Compound  System  Functional  Remark  Initial-state Ga 1s binding-energy shift (relative to its element's mean in the defect-free film) [eV]  Initial-state Ga 1s binding-energy shift (relative to the same atom without the defect) [eV]
amorphous In-Ga-Zn oxide (In:Ga:Zn = 1:2:1)  Ga atom (bonded to 4 O; 2.38 Å from the defect) at interstitial H (charge +1; as a hydroxyl; nearest metals Ga at 2.4 Å, Ga at 2.4 Å, Zn at 2.4 Å, Ga at 2.7 Å and Zn at 2.8 Å)  r²SCAN  not checked against measurements; a learned potential made the glass; without the cell's charged background, about 0.2 eV higher per unit of positive charge; with the core hole its sign may differ  0.17  0.31